Calculated properties

crystal; system; functional; remark; result
amorphous gallium-zinc oxide (1:1 Ga:Zn); "O atom (bonded to 2 Ga and 1 Zn; 3.27 Å from the defect) at an O vacancy (charge +2; the missing O was bonded to 2 Ga and 1 Zn; nearest metals Zn at 1.8 Å, Ga at 2.0 Å, Ga at 2.4 Å, Ga at 3.0 Å and Zn at 3.2 Å)"; LAK on r²SCAN geometries; "such values missed their lab check; a learned potential made the glass"; quadrupole coupling C_Q of ¹⁷O 5.71 MHz
In-Ga-Zn oxide (amorphous, 2:1:2 metal atomic ratio); "O atom (bonded to 2 In, 1 Ga and 1 Zn; 3.18 Å from the defect) at an O vacancy (charge 0; the missing O was bonded to 2 In and 1 Zn; nearest metals In at 1.7 Å, In at 1.9 Å, Zn at 2.0 Å, Zn at 2.9 Å and Ga at 3.6 Å)"; r2SCAN; "such values missed their lab check; a learned potential made the glass"; "quadrupole coupling C_Q of ¹⁷O 3.24 MHz; field-gradient asymmetry η 0.67"
amorphous indium-zinc oxide (1:3 In:Zn); "O atom (neighbours Zn at 1.92 Å (which has 4 O), Zn at 1.93 Å (4 O), In at 2.06 Å (5 O), Zn at 2.32 Å (4 O); 3.52 Å from the defect) at an O vacancy (charge +2; the missing O was bonded to 2 In and 1 Zn; nearest metals In at 2.4 Å, In at 2.4 Å, Zn at 2.7 Å, Zn at 3.0 Å and Zn at 3.4 Å)"; r2SCAN; "such values missed their lab check; a learned potential made the glass"; "quadrupole coupling C_Q of ¹⁷O 2.42 MHz; field-gradient asymmetry η 0.72"
In-Ga-Zn oxide (amorphous, 3:1:2 metal atomic ratio); "O atom (bonded to 2 In, 1 Ga and 1 Zn; 3.49 Å from the defect) at interstitial H (charge -1; as a hydroxyl; nearest metals Ga at 2.6 Å, In at 2.7 Å, In at 2.7 Å, Zn at 2.8 Å and Zn at 2.8 Å)"; r2SCAN; "such values missed their lab check; a learned potential made the glass; metals trap two of the electrons, and in HSE06 such forms are almost never as stable as charge +1; includes a lasting rearrangement of the glass"; "quadrupole coupling C_Q of ¹⁷O 2.89 MHz; field-gradient asymmetry η 0.38"
amorphous indium-gallium oxide (1:1 In:Ga); O atom (bonded to 2 In and 1 Ga at 1.80 to 2.10 Å), quenched structure 6, no defects; r²SCAN with semicore states; "such values missed their lab check; a learned potential made the glass"; quadrupole coupling C_Q of ¹⁷O 3.75 MHz
amorphous In-Ga-Zn oxide (In:Ga:Zn = 3:2:1); "O atom (bonded to 2 In, 1 Ga and 1 Zn; 2.48 Å from the defect) at an O vacancy with one H 2.3 Å away (charge -1; as H on metal; the missing O was bonded to 2 In and 2 Ga; the metals nearest to the vacant site are In at 1.8 Å, Ga at 2.2 Å, In at 2.4 Å, Ga at 2.4 Å and In at 2.8 Å)"; HSE06 on r²SCAN geometries; "such values missed their lab check; a learned potential made the glass; metals trap two of the electrons, and in HSE06 such forms are almost never as stable as charge +1"; quadrupole coupling C_Q of ¹⁷O -3.41 MHz
amorphous gallium-zinc oxide (1:5 Ga:Zn); "O atom (bonded to 4 Zn; 3.23 Å from the defect) at an O vacancy (charge 0; the missing O was bonded to 4 Zn; nearest metals Zn at 1.5 Å, Zn at 1.7 Å, Zn at 2.4 Å, Zn at 2.9 Å and Zn at 3.0 Å)"; HSE06 on r²SCAN geometries; "such values missed their lab check; a learned potential made the glass; includes a lasting rearrangement of the glass"; quadrupole coupling C_Q of ¹⁷O -1.98 MHz
amorphous indium-gallium oxide (2:1 In:Ga); "O atom (bonded to 2 In and 1 Ga; 3.87 Å from the defect) at interstitial H (charge +1; as a hydroxyl; nearest metals Ga at 2.4 Å, In at 2.6 Å, Ga at 2.7 Å, In at 2.7 Å and Ga at 2.8 Å)"; HSE06 on r²SCAN geometries; "such values missed their lab check; a learned potential made the glass"; quadrupole coupling C_Q of ¹⁷O 6.00 MHz
In-Ga-Zn oxide (amorphous, 1:2:1 metal atomic ratio); "O atom (bonded to 1 In, 2 Ga and 1 Zn; 3.36 Å from the defect) at an O vacancy holding one H (charge -1; as H on metal; the missing O was bonded to 1 In and 2 Zn; nearest metals Zn at 1.7 Å, Zn at 1.9 Å, In at 2.3 Å, Ga at 3.3 Å and Ga at 3.7 Å)"; LAK on r²SCAN geometries; "such values missed their lab check; a learned potential made the glass; metals trap two of the electrons, and in HSE06 such forms are almost never as stable as charge +1"; quadrupole coupling C_Q of ¹⁷O 2.20 MHz
amorphous indium-zinc oxide (2:1 In:Zn); O atom (bonded to 3 In and 1 Zn at 1.96 to 2.42 Å), quenched structure 8, no defects; LAK on r²SCAN geometries; "such values missed their lab check; a learned potential made the glass; the sign means little, as η is near 1"; quadrupole coupling C_Q of ¹⁷O 2.33 MHz
non-crystalline In2O3; "O atom (bonded to 4 In; 3.48 Å from the defect) at interstitial H (charge +1; as a hydroxyl; nearest metals In at 2.6 Å, In at 2.6 Å, In at 2.6 Å, In at 2.7 Å and In at 2.8 Å)"; LAK on r²SCAN geometries; "such values missed their lab check; a learned potential made the glass"; quadrupole coupling C_Q of ¹⁷O 2.98 MHz
In-Ga-Zn oxide (amorphous, 2:1:3 metal atomic ratio); "O atom (bonded to 3 Zn; 3.31 Å from the defect) at an O vacancy with one H 3.6 Å away (charge -1; as H on metal; the missing O was bonded to 1 In, 2 Ga and 1 Zn; the metals nearest to the vacant site are Ga at 1.3 Å, In at 1.7 Å, Zn at 2.7 Å, Ga at 3.1 Å and Zn at 3.3 Å)"; r2SCAN; "such values missed their lab check; a learned potential made the glass; metals trap two of the electrons, and in HSE06 such forms are almost never as stable as charge +1; the sign means little, as η is near 1"; "quadrupole coupling C_Q of ¹⁷O 2.21 MHz; field-gradient asymmetry η 0.97"